DFT results

According to r2SCAN, Co3Fe8Ni3Pt2 in Amm2 (biaxially strained by +0.8% in the (100) plane) has a computed energy band gap of 0.00 eV.